First-principles data

Calculations on an O vacancy beside 2 Y dopants that replace 2 Hf near the m-HfO2(001)/amorphous SiO2 interface (defect depth 0.2 Å from interface 1, host m-HfO2) with TASK (remark: one site in one model; a metastable level in HSE06; the defect moves or rebonds away from this site; involves a charge at which the stack's own anions bond to each other; the same calculation in HSE06 missed its lab check) yield a transition level above valence band of monoclinic HfO2 (+2/+1) of 0.75 eV.